## KBaBiNbO6 (F-43m), (111) surface
r2SCAN results
remark: perhaps lowered by a distortion
surface energy: 0.7 J/m²

## AlMo(BO3)2 (R-3)
r²SCAN+U, with HSE06's ε∞ results
static permittivity: 8

## LiReC (F-43m)
r2SCAN results
volume: 10 Å³ per atom

## Na3Mo4O12 (Im-3)
r²SCAN, from the optical spectrum results
plasma energy of the free electrons: 4.84 eV